Simulation summary

According to PBEsol, HfSiW₂O₁₀ [Pmm2] has a ρ_calc of 7.050 g cm⁻³, an avg. NN distance rNN of 1.816 Å, a lattice parameter a of 3.707 Å, a lattice parameter b of 7.330 Å, a cell parameter along the c axis of 6.365 Å and an average nearest-neighbor distance at the 4-coordinate Si site of 1.778 Å.
At the PBEsol level, Hf3Co4Ni2Si6 [F222] (+1% biaxial strain in the (001) plane) shows an atomic volume of 13.3 Å3/atom.